Simulation summary

4Hc-TaSe₂, 2D slab, layer number N = 1
functional: rev-vdW-DF2
density of states N(E) averaged over approximately E_F ± 0.2 eV: 0.809 states/eV per atom